First-principles data

| Crystal | Space group | System | Method | Lowest Γ-point phonon frequency excluding acoustic modes (imaginary reported as negative) [cm-1] |
|---|---|---|---|---|
| Nb2Pt | I4/mcm | +0.8% isotropic strain within the (001) plane | DFT (PBEsol) | 86.76 |
| ZnS | P3m1 | - | Stillinger-Weber (force field) | 29.54 |